Calculated properties

We ran rev-vdW-DF2//r2SCAN+rVV10 on dicarbonyl(cyclopentadienyl)cobalt adsorbed on a full inhibitor layer of butanethiol (bound by BuSH → C4H9S* + ½ H2; 5.7 per nm²) on bare Ru(0001) (1.57 nm² cell) (remark: not checked against measurements) and found that its ΔE_ads for the molecularly adsorbed state (negative = stable) is -0.33 eV.
We ran optB88-vdW//r2SCAN+rVV10 on (dimethylamino)trimethylsilane adsorbed on clean (110) facet of Mo (1.12 nm² cell) (remark: not checked against measurements) and found that its ΔE_ads for the molecularly adsorbed state (negative = stable) is -1.15 eV.